Formula	Space group	System	Theory	Result
S3Se2TeZr3	No. 8	-1.5% biaxial strain in the (001) plane	rVV10	mean density of states in a window of roughly ±0.2 eV centred on E_F 0.172 states/eV per atom; ΔE vs. the undeformed cell 4.303 meV atom⁻¹; average of the two in-plane principal stresses (tension taken as positive) -1.718 GPa
As2EuMg2	No. 164	-1.5% biaxial strain in the (0001) plane	r2SCAN meta-GGA	mean density of states in a window of roughly ±0.2 eV centred on E_F 0.734 states/eV per atom; spin polarization ratio near the Fermi energy 99.91 %; maximum site-projected spin moment 6.907 μB; ΔE vs. the undeformed cell 4.482 meV atom⁻¹; average of the two in-plane principal stresses (tension taken as positive) -2.008 GPa
Co2Yb	No. 227	+2% biaxial strain in the (001) plane	r2SCAN meta-GGA	mean density of states in a window of roughly ±0.2 eV centred on E_F 1.482 states/eV per atom; spin polarization ratio near the Fermi energy -81.33 %; maximum site-projected spin moment 1.719 μB; ΔE vs. the undeformed cell -2.728 meV atom⁻¹; average of the two in-plane principal stresses (tension taken as positive) -0.161 GPa
Ti4SbN2S	P-6m2	on the lattice of Ti4AsN2S	HSE12s	mean density of states in a window of roughly ±0.2 eV centred on E_F 0.253 states/eV per atom
Mo3TaZr2	No. 10	-	GGA-PBEsol	mean density of states in a window of roughly ±0.2 eV centred on E_F 1.066 states/eV per atom; G_VRH 55.94 GPa; E_Hill 152.3 GPa; Drude ħω_p (rms average over x, y and z) 6.862 eV; ρ_0λ averaged over transport directions 6.002 10⁻¹⁶ Ω m²; ν (Hill average) 0.361
AsO6PSn	No. 149	on the lattice of SnVAsO6	GGA-PBEsol	mean density of states in a window of roughly ±0.2 eV centred on E_F 0.055 states/eV per atom
Ag2In	No. 63	-	r2SCAN+rVV10	mean density of states in a window of roughly ±0.2 eV centred on E_F 0.260 states/eV per atom
Au2BaIn2Mg	No. 164	-	r2SCAN+SOC	mean density of states in a window of roughly ±0.2 eV centred on E_F 0.418 states/eV per atom